Computed values

Ba₂NiF₆ (space group P3̄m1) | r²SCAN+rVV10 | formation energy: -3.62 eV per atom
CaTeMoO₆ (space group P4̄2₁m) | r²SCAN (remark: doubtful: it includes the strain energy of another functional's geometry) | formation energy: -2.18 eV per atom
BaGd₂PdO₅ (space group P4/mbm) | r²SCAN | formation energy: -2.90 eV per atom
LaCu2P2 (space group I4/mmm) | HSE (remark: doubtful: it includes the strain energy of another functional's geometry) | formation energy: -0.81 eV per atom
Nb₂Sn₃S₆Se₄ (space group Cm), 2D sheet, 1 layer | MACE-MPA-0+D3(BJ) (machine-learned potential) | formation energy: -0.53 eV per atom
PdAg₈ (space group I4/mmm) | r²SCAN | formation energy: -0.04 eV per atom
Y₂Rh₂Zn (space group Immm) | LDA (remark: doubtful: it includes the strain energy of another functional's geometry) | formation energy: -0.76 eV per atom
Zr₃PdNi₃P₄ (space group Pm) | optPBE-vdW (remark: doubtful: it includes the strain energy of another functional's geometry) | formation energy: -0.96 eV per atom
Ba₂Ga₂Al₂Se₇S (space group Cm) | GGA-PBEsol | formation energy: -1.20 eV per atom
BiF₃ (space group P3̄c1) | LDA (remark: doubtful: it includes the strain energy of another functional's geometry) | formation energy: -2.49 eV per atom; vs expt.: BiF3 (phase not stated): formation enthalpy = -900 kJ/mol (298 K)
CaAg2In (space group Fm-3m) | r²SCAN+D3(BJ)-ATM | formation energy: -0.32 eV per atom
A15 V₃Pt | r²SCAN | formation energy: -0.48 eV per atom
FeBi₂ (space group I4/mcm) | r²SCAN (remark: doubtful: it includes the strain energy of another functional's geometry) | formation energy: 0.38 eV per atom
AuCuIn (space group I4mm) | LDA (remark: doubtful: it includes the strain energy of another functional's geometry) | formation energy: -0.05 eV per atom
VZnCd₂Ga₃ (space group C2/m) | GGA-PBEsol | formation energy: -0.02 eV per atom
Mg₅Rh₄Pd (space group P4/mmm) | MS1 (remark: doubtful: it includes the strain energy of another functional's geometry) | formation energy: -0.53 eV per atom